First-principles data

Al3Ga5SSe7 (No. 156), pressure: 1 GPa by rev-vdW-DF2 → calculated band gap E_g 0.78 eV
Ga3AlSe3S (P3m1), +1.5% biaxial strain in the (0001) plane, other dimensions held by rev-vdW-DF2 → calculated band gap E_g 0.74 eV
zirconium nickel silicide (ZrNi2Si2) (No. 139), -1% (100) biaxial strain by MACE-MPA-0 (machine-learned potential) → strain energy per atom 2.532 meV/atom, average of the two in-plane principal stresses (tension taken as positive) -3.020 GPa
La2Ni3MnGe4 (P-4m2) by PBEsol (remark: doubtful) → electron spin polarization in an energy window around E_F 22.54 %
barium silver zinc antimonide (BaAg2ZnSb) (No. 44) by r2SCAN+SOC → atomic volume 25.1 Å³ per atom
MnNiZn6 (I4/mmm) by LDA (remark: doubtful: it includes the strain energy of another functional's geometry) → E_form -0.05 eV per atom
calcium iron oxide (CaFe7O12) (No. 204) by r2SCAN (remark: not the ground state) → magnetization M 1.25 μB/atom
Pd4CoIr7 intermetallic (No. 5) by MACE-MPA-0 (machine-learned potential) → atomic volume 14.4 Å³ per atom
C6H4F4Br2P2 (P-1) by r2SCAN+D3(BJ) → atomic volume 15.6 Å³ per atom
Hf2N2Se (P63/mmc) by WC → calculated band gap E_g 0.54 eV
hafnium vanadium oxide (HfVO4) (No. 113) by mBEEF → largest atomic spin magnetic moment 1.089 μ_B
hafnium vanadium molybdenum nitride (HfVMo2N4) (No. 156), +0.5% (0001) biaxial strain by r2SCAN-L (remark: doubtful: the average over energy may be far from the value at the Fermi level itself, and can even change the other way) → density of states within about 0.2 eV of the Fermi energy 0.470 states/eV per atom
Mg2ZnSe2Te (I-4m2), +2.25% shear strain between [100] and [001] by evGW@r2SCAN → calculated band gap E_g 3.45 eV
As2GaIn3Sb2 (No. 25), uniaxially strained by +1% along [010] by r2SCAN → length of lattice vector a 4.388 Å, b 4.458 Å, c lattice constant 12.43 Å, D_calc 5.513 g/cc, average distance from each atom to its closest neighbor 2.659 Å, minimum first-shell distance around As 2.557 Å
Ge2S3 (No. 62) by rev-vdW-DF2 (remark: doubtful: the gap is so narrow that the bands may be inverted) → average electron effective mass 0.67 mₑ
cesium indium hydride (Cs2InH5) (No. 123) by PET-OMAD-S (machine-learned potential) → E_form -0.13 eV per atom
barium uranium cobalt oxide (Ba2UCoO6) (No. 225) by PBEsol+SOC → magnetization M 0.30 μB/atom
CrCo2Ge (Fm-3m), -4.5% biaxial strain in the (110) plane by MS2 → density of states within about 0.2 eV of the Fermi energy 0.359 states/eV per atom, mean carrier speed at the Fermi energy 3.489 10⁵ m/s, electron spin polarization in an energy window around E_F 99.85 %, largest atomic spin magnetic moment 1.976 μ_B, strain energy per atom 79.03 meV/atom, average of the two in-plane principal stresses (tension taken as positive) -26.75 GPa
Ti8CuPdZn2 intermetallic (No. 139) by HSE06 → calculated band gap E_g 0.00 eV
Mg2Ni2Ga3 intermetallic (No. 12) by r2SCAN → E_form -0.37 eV per atom
Hf3ZrS8 (R-3m), +2.4% uniaxial strain along [1-100] by HSE06+D3 → calculated band gap E_g 1.83 eV
TiCo2PtAl2 intermetallic (No. 38) by MS-B86bl → calculated band gap E_g 0.00 eV
chromium titanium hafnium nitride (CrTi2HfN4) (No. 160) by PBEsol → E_form -1.59 eV per atom
Al5As2P3 (No. 5) by r2SCAN → D_calc 2.932 g/cc, average distance from each atom to its closest neighbor 2.388 Å, length of lattice vector a 12.41 Å, b 5.553 Å, c lattice constant 8.777 Å, β (conventional cell) 135.0 °
zinc scandium indium selenide (Zn3ScInSe6) (No. 146) by SevenNet-0 (machine-learned potential) → atomic volume 26.7 Å³ per atom
TaCo6Ge5 (Cmmm) by r2SCAN → magnetization M 0.55 μB/atom
Zr2Pt2GaBi intermetallic (No. 122), +2% (110) biaxial strain by DD-r2SCANH+SOC → calculated band gap E_g 1.02 eV
V7Pd intermetallic (No. 139) by PET-OMAD-S (machine-learned potential) → E_form -0.09 eV per atom
Ti3Ni3Si2Ge (P-6) by rSCAN (remark: doubtful: it includes the strain energy of another functional's geometry) → E_form -0.79 eV per atom
Al4CdSb4Se (No. 160) by PBEsol → average electron effective mass 0.10 mₑ
AsBi2P3Sn8 (No. 6) by r2SCAN → length of lattice vector a 7.140 Å, b 4.120 Å, c lattice constant 12.71 Å, D_calc 6.943 g/cc, average distance from each atom to its closest neighbor 2.838 Å, β (conventional cell) 100.9 °
CuNiPt6 intermetallic (No. 139) by PBEsol → E_form -0.05 eV per atom